DFT results

m-hafnium dioxide, nitrogen–calcium complex (NO–CaHf), O site (3 × Hf, 2.04–2.14 Å), q = +3 by DFT-r2SCAN -> net atomic charge from Bader analysis for one O atom 3.1 Å from the center of the defect -0.86 e, net atomic charge from Bader analysis for one O atom 3.3 Å from the center of the defect -1.32 e, net atomic charge from Bader analysis for one Hf atom 3.3 Å from the center of the defect 2.62 e, net atomic charge from Bader analysis for one O atom 3.7 Å from the center of the defect -1.34 e, net atomic charge from Bader analysis for one O atom 3.8 Å from the center of the defect -1.33 e, net atomic charge from Bader analysis for one O atom 4.0 Å from the center of the defect -1.35 e